crystal; space group; system; theory; remark; result
dimerized Si(100) (2×1) with a monolayer of F, one on each dimer atom; -; C atom (bonded to H, 2 C and O) of intact adsorbed AlMe2(OiPr), 0.85 nm⁻² coverage; PBEsol ΔSCF on r2SCAN+rVV10 geometries; "not checked against measurements; at best metastable, as a reacted form is lower; less sure, as electrons probably drifted into a level that the hole pulls down"; chemical shift of the C 1s binding energy against C with H, O and 2 C neighbours in a free dimethylaluminium isopropoxide (DMAI) molecule 0.83 eV
Ga-Zn-O in the amorphous phase (Ga:Zn at. ratio 1:5); -; "Zn atom (bonded to 4 O; 3.51 Å from the defect) at an O vacancy holding two H (charge 0; as two H on metals; the missing O was bonded to 4 Zn; nearest metals Zn at 1.6 Å, Zn at 2.1 Å, Zn at 2.1 Å, Zn at 2.7 Å and Zn at 3.5 Å)"; r2SCAN meta-GGA; "not checked against measurements; a learned potential made the glass; includes a lasting rearrangement of the glass; with the core hole its sign may differ"; "ΔE_B(Zn 1s, initial state) with respect to the pristine-film Zn average 0.06 eV; defect-induced initial-state shift in the Zn 1s binding energy of the same atom 0.08 eV"
SiO2 (amorphous, ordinary density, from bond switching); -; reaction Si-O + H2 → Si-H + H-O of one molecule with one Si-O bond, attack on Si bonded to 4 O, cleaving one typical 1.62 Å bond to O that bridges 2 Si at 127°; PBE0-D3(BJ) on r2SCAN+rVV10 geometries; the glass is a bond-switching model; "calculated band gap E_g at Γ of the pristine host (no molecule present) 8.31 eV; calculated cell bandgap at the Γ point with the molecule adjacent, prior to reaction 8.37 eV; calculated HOMO–LUMO gap of the transition-state cell at Γ 7.08 eV; calculated E_g (supercell, Γ, product state) 7.96 eV"
CoAl intermetallic; Pm-3m, No. 221; pure shear stress on the (112) plane in the [-1-11] direction; r2SCAN meta-GGA; -; "true shear stress at a shear strain of 21% 13.6 GPa; true shear stress at a shear strain of 24.5% 14.0 GPa; true shear stress at a shear strain of 28% 14.1 GPa; true shear stress at a shear strain of 31.5% 14.0 GPa; true shear stress at a shear strain of 35% 13.5 GPa"
p(2×2) buckled-dimer reconstruction of clean Ge(100); -; "band of the Ge-Si stretch of Si bonded to three C and Ge (mixed with the motion of the slab's own bonds; one mode per cell) at the reacting site after the step SiMe3(NMe2) → SiMe3* + NMe2*, cell area 1.3 nm²"; DFT (PBEsol); "not checked against measurements; the product may have lower forms; rough, from few k-points"; in-plane IR intensity per cell (x + y) 18 km/mol
m-HfO2; -; vacancy–Sr defect pair (V_{O}–Sr_{Hf}), charge 0, on the O site with 3 Hf at 2.04 to 2.14 Å, atom: Hf with 6 O at 2.02 to 2.15 Å, 2.3 Å from the defect; PBEsol ΔSCF on r2SCAN geometries; "such values missed their lab check, which had only other elements; the frozen core may make Hf's shifts 10 to 20% too large"; ΔBE(Hf 4f) vs. defect-free bulk 0.27 eV
monoclinic ZrO2; -; La–Al defect pair (La_{Zr}–Al_{Zr}), charge -1, spin 1/2, about C1 symmetry, nucleus: Zr with 7 O at 2.08 to 2.22 Å, 3.1 Å from the atom with the most spin; DD-PBE0 on HSE06 geometries; "this charge is never the stable one; the isotropic part lacks core polarization"; b(⁹¹Zr) (axial hf coupling, A∥ = a + 2b) 0.25 MHz
Si2Cl6 on Si-terminated Mo3Si(110) with 5.9 Br atoms per nm² preadsorbed; -; surface cell area 1.35 nm²; r2SCAN+rVV10//rev-vdW-DF2; "the same calculation in rev-vdW-DF2 missed its lab check on clean surfaces; it binds differently on the clean surface"; coverage-induced change in adsorption energy from the clean surface (positive if weaker) 0.24 eV
amorphous In-Ga-Zn oxide (In:Ga:Zn = 1:3:6); -; "Zn atom (bonded to 4 O; 2.85 Å from the defect) at an O vacancy holding one H (charge +1; as H on metal; the missing O was bonded to 1 In, 1 Ga and 2 Zn; nearest metals Zn at 1.9 Å, Zn at 2.0 Å, Ga at 2.4 Å, In at 2.4 Å and Zn at 2.9 Å)"; r2SCAN meta-GGA; "such values missed their lab check; a learned potential made the glass"; "⁶⁷Zn NMR quadrupolar coupling parameter C_Q 30.0 MHz; asymmetry η_Q of the quadrupole coupling tensor 0.20"
HI* dissociation into H* and I* on CH2CHCH2-covered Ru(0001) (CH2CHCH2 coverage 2.9 nm⁻²); -; surface cell area 1.02 nm²; harmonic transition-state theory on RPBE//rev-vdW-DF2; -; log10 of the reverse rate constant in s⁻¹ at 300 °C, per site at unit coverages -6.2
hydrogenated amorphous silicon, with 10% H (modelled as H12Si108); -; reaction Si-Si + H2S → Si-SH + H-Si of one molecule with one Si-Si bond, at one 2.36 Å bond picked as typical, with the attacked Si bonded to 4 Si, and the leaving Si to 4 Si at angles of 88°, 102° and 111° to the bond; transition-state theory on r2SCAN+rVV10; "not checked against measurements; a learned potential made the glass; other bonds change too; may be several orders of magnitude too high; includes the molecule's move from another atom, where it may react more easily; no tunnelling or back reaction"; log10 of the first-order rate constant in s⁻¹ at 25 °C for a molecule adjacent to the bond 7.4
single Hf adatom at an A step (with a square microfacet) of Ir(111); -; -; transition-state theory on PBEsol with r2SCAN+rVV10's prefactor; "the same calculation in r2SCAN+rVV10 missed its lab check on barriers; the prefactor is assumed, and may be tenfold off"; "k_ex,down per path (T = 25 °C) 0.018 s⁻¹; k_ex,down per path (T = 100 °C) 12 s⁻¹; k_ex,down per path (T = 250 °C) 20000 s⁻¹; k_ex,down per path (T = 400 °C) 1.2e+06 s⁻¹"
O vacancy near an interface of the HfO2/SiO2/Si(110) stack; -; 0.9 Å into the amorphous HfO2 from interface 2, the first interface of SiO2 with HfO2, total charge +1, reaction: H in the O vacancy → the vacancy + H on a nearby anion; r2SCAN meta-GGA; "one path at one site in one model; the products have a lower arrangement; not checked against measurements"; "energy of the transition state relative to the final state 1.29 eV; energy of the final state relative to the initial state 1.88 eV"
cubic BN (F-43m) doped with Ge on 6.25% of the N sites (5.3×10²¹ cm⁻³); -; neutral dopants in a periodic supercell, lattice constants fixed at the undoped r2SCAN values, -43m site symmetry, without SOC; TASK on r2SCAN geometries; "not checked against measurements; another form is close in energy, and other methods may prefer it; its carriers are neither clearly free nor bound; the valence band edge is ill-defined"; "calculated mean energy of the second-lowest minority-spin impurity band in the gap above the valence band edge 2.15 eV; calculated bottom of the second-lowest minority-spin impurity band in the forbidden gap, referenced to the valence band top 1.69 eV; calculated upper edge of the second-lowest minority-channel impurity band within the gap, above the valence-band edge 2.62 eV; filling of the second-lowest spin-minority impurity band within the gap 53 %; percentage of the second-lowest minority-spin in-gap impurity band on Ge 35 %; percentage of the second-lowest-energy minority-spin dopant-induced gap band residing on atoms next to germanium 27 %"
wz-GaN:Be,Ti with 4.17% Be and 4.17% Ti as percentages of all cation sites; -; 0 GPa, one Ga44Be2Ti2N48 quasirandom supercell, spatially uniform +P to −P switching through P6_3/mmc; HSE06 on r2SCAN+rVV10 geometries; not checked against measurements; transition-state energy for polarization switching, relative to the initial polar state 435.8 meV per formula unit
fcc Ni; -; diffusion of the Co_{Ni}-V_{Ni} complex, path: the lowest for long-range travel; RPBE; "a rival form or path lies close; this method missed its lab check"; "lowest principal value of the migration dipole tensor, P_saddle − ⟨P_ground⟩ with the ground state averaged over its orientations (positive when it dilates the lattice) -0.3 eV; middle eigenvalue of ΔP = P_saddle − ⟨P_ground state⟩, with ⟨ ⟩ the average over orientations (positive for lattice expansion) -0.3 eV; largest principal value of the saddle-point elastic dipole tensor relative to the orientationally averaged ground-state dipole tensor (positive for lattice expansion) 7.3 eV"
amorphous oxide with a metal composition of In:Ga:Zn = 10:1:1; -; "O atom (bonded to 3 In and 1 Zn; 2.88 Å from the defect) at an O vacancy with one H 2.7 Å away (charge -1; as H on metal; the missing O was bonded to 3 In; the metals nearest to the vacant site are Ga at 1.6 Å, In at 2.1 Å, In at 2.1 Å, In at 2.2 Å and In at 3.9 Å)"; r2SCAN meta-GGA; "such values missed their lab check; a learned potential made the glass; it may ionize in a larger cell; metals trap two of the electrons, and in HSE06 such forms are almost never as stable as charge +1"; "¹⁷O quadrupole coupling C_Q (eQV_zz/h) 2.75 MHz; asymmetry η_Q of the quadrupole coupling tensor 0.37"
single W adatom on the Cu(111) surface whose outermost layer is one-quarter Co; -; -; DFT (PBEsol); "the adatom is metastable, as it's lower once it enters or rearranges the surface; the added element's arrangement is assumed"; "d(ad–Co), shortest, most stable site 2.04 angstrom; adsorption height at the most stable site, measured from the clean surface's topmost atom 1.57 angstrom; Bader charge at the most stable site 0.38 e; magnitude of the adatom's Hirshfeld magnetic moment (spin only) at the lowest-energy site 1.12 μ_B"
amorphous In-Ga oxide (In:Ga = 2:1); -; "O atom (of a hydroxyl; neighbours In at 2.15 Å (which has 5 O), In at 2.20 Å (6 O), In at 2.25 Å (6 O); H at 0.986 Å; 0.99 Å from the defect) at interstitial H (charge +1; as a hydroxyl; nearest metals In at 2.5 Å, In at 2.7 Å, Ga at 2.7 Å, In at 2.7 Å and In at 2.9 Å)"; HSE06 ΔSCF on r2SCAN geometries; "a learned potential made the glass; without the cell's charged background, about 0.2 eV higher per unit of positive charge"; O 1s core-level shift (CLS) from the mean O binding energy in the pristine film 1.88 eV
Pt(111)/amorphous Al2O3/Pt(111) stack; -; "O atom (bonded to 2 Al at 1.66 to 1.70 Å with an angle of 145°; 4.0 Å into the amorphous Al2O3 from the electrode's outer plane) in a stack"; LAK ΔSCF on r2SCAN geometries; "atoms' shifts narrowly missed their lab check; one small model of the interface; the oxide's binding energies are probably too high"; Fermi-level-referenced O 1s binding energy (calibrated with one measured line) 529.77 eV
anatase TiO2; I41/amd; Co on Ti's site, charge -1, spin 2, about Cs symmetry, nucleus: Ti with 6 O at 1.87 to 2.00 Å, 3.78 Å from the atom with the most spin; DD-PBE0 on HSE06 geometries; -; atomic spin population (Voronoi partitioning) 0.019 electrons
(0001) LaF3; -; ligand transfer F* + SiHCl3 → Cl* + SiHFCl2, which hands Cl to a top La atom (originally bonded to 9 F), 1.33 nm² surface cell; ωB97M-V//r2SCAN+rVV10; "not checked against measurements; other bonds change too"; reaction energy from the deepest bound state found to the separated products 0.76 eV
bare NiSi(010), in the setting Pnma, whose b is the shortest axis; -; "surface Ni atom (bonded to 4 Si, and to I of the adsorbate; 0.1 Å above the adsorbate-free surface's top heavy atom; one of 2 alike) beside intact adsorbed SiI4, coverage 0.89 per nm²"; RPBE ΔSCF on r2SCAN+rVV10 geometries; "its lab check passed, but had no case like this; the thin slab distorts; the surface is metastable, as it has a lower form; partly dissociated, with a bond stretched by over 18%; its calibration, in a metal, may not carry over; at best metastable, as a reacted form is lower"; Ni 2p3/2 core-level binding energy relative to E_F (calibrated against one experimental peak) 852.96 eV
gas-phase abstraction reaction between Al(N(CH3)2)3 and CH3 producing Al(CH3NCH2)(N(CH3)2)2 plus CH4; -; -; PW6B95-D3(BJ)//ωB97X-D3(BJ); -; enthalpy of reaction at 298 K -67.7 kJ/mol
Ruddlesden-Popper-type Sr5Zr4O13; -; Cmc21 symmetry, no applied stress, a ≤ b in the frame of the ideal RP cell; DFT-LDA; not checked against measurements; "avg. Zr polar shift ∥ a 0.011 angstrom; mean polar displacement Δ_Zr along b 0.011 angstrom; average c-axis polar displacement of zirconium atoms 0.000 angstrom; ionic polarisation using formal charges 4.0 μC/cm2"
gaseous Y(NCO)3; -; name: tris(isocyanato)yttrium; G0W0@ωB97X-D3(BJ)//ωB97X-D3(BJ); not checked against measurements; "E_B of occupied level 7 (numbered from the HOMO, degenerate levels grouped) 28.2 eV; E_B of occupied level 8 (numbered from the HOMO, degenerate levels grouped) 33.7 eV; E_B of occupied level 9 (numbered from the HOMO, degenerate levels grouped) 34.1 eV"
In-Ga-O in the amorphous phase (In:Ga at. ratio 3:1); -; "Ga atom (with a share of the trapped electrons; neighbours O at 1.90, 1.91 and 1.98 Å; nearest metal Ga at 2.70 Å; 3.89 Å from the defect) at interstitial H (charge -1; as a hydroxyl; nearest metals In at 2.6 Å, In at 2.6 Å, In at 2.7 Å, In at 2.7 Å and In at 3.1 Å)"; r2SCAN ΔSCF; "not checked against measurements; a learned potential made the glass; metals trap two of the electrons, and in HSE06 such forms are almost never as stable as charge +1; includes a lasting rearrangement of the glass; without the cell's charged background, about 0.2 eV higher per unit of positive charge"; Ga 2p core-level shift (CLS) from the mean Ga binding energy in the pristine film -0.39 eV
wurtzite AlN; -; N–Ga defect pair (N_{i}–Ga_{Al}), charge +2, spin 1/2, about C1 symmetry, nucleus: Ga with 3 N at 1.86 to 1.87 Å, part of the defect, 2.44 Å from the atom with the most spin; PBEsol on HSE06 geometries; the isotropic part lacks core polarization; "isotropic hyperfine parameter a(⁶⁹Ga) 1.62 MHz; b(⁶⁹Ga) (axial hf term, A∥ = a + 2b) 0.23 MHz"
amorphous SiO2 on amorphous InGaZnO4 (model 2); -; "O vacancy with added N (charge 0; spin moment 1 μB; 1.8 Å into the amorphous SiO2 from the interface; nearest its centre are N at 0.0 Å, Si at 1.7 Å and In at 2.1 Å) in a stack"; PBEsol on HSE06 geometries; "atoms' shifts narrowly missed their lab check; one small model of the interface"; "initial-state O 1s core-level shift (CLS) in binding energy due to the defect for a single atom at 3.0 Å from its centre (3rd highest in value of 3 inequivalent sites there) -0.11 eV; change in O 1s binding energy on introducing the defect (initial-state model, single-atom value, 2nd highest among 3 kinds of site 3.0 Å from the defect centre) -0.04 eV; defect-induced initial-state O 1s binding-energy shift for one atom 3.0 Å from the defect center (highest value among 3 site types at that distance) 0.07 eV; Si 2p ΔBE due to the defect (initial state, single atom, r = 3.1 Å from the defect centre) -0.01 eV; O 1s ΔBE due to the defect (initial state, single atom, r = 3.2 Å from the defect centre) -0.13 eV; O 1s ΔBE due to the defect (initial state, single atom, r = 3.3 Å from the defect centre) -0.03 eV"
elementary step H2O* + I* ⟶ HI* + OH* on I-precovered Mo(110) at 6.2 I per nm²; -; surface cell area 1.12 nm²; rev-vdW-DF2; "this method missed its lab check on clean surfaces' barriers; the path may rise further; only an estimate, as no saddle converged"; "transition-state energy relative to the separately adsorbed reactants 1.09 eV; reverse E_a relative to isolated adsorbed products 0.08 eV"
oxygen interstitial defect in amorphous In-Ga-Zn oxide of metal composition In:Ga:Zn = 1:2:1; -; averaged across sites, E_F at the CBM, relative to half the O2 energy; DD-PBE0; "a learned potential made the glass; not checked against measurements, and a related check on crystals missed"; defect formation energy E^f[X^q] for q = -2 -2.32 eV
a free-standing (100) film of 8 cation layers cut from tetragonal (P42/nmc) Hf0.5Zr0.5O2; -; indexed on a 3.6 × 3.6 × 5.2 Å cell, Hf and Zr in alternate planes, with 1 HF taken up on each face per 37 Å² cell; HSE06 on r2SCAN+rVV10 geometries; "not checked against measurements; it may have no barrier to the lower form; sensitive to the arrangement of H; only metastable; the k-mesh can miss a band edge"; mean electron affinity χ of the two faces, referenced to the bulk conduction band minimum 2.44 eV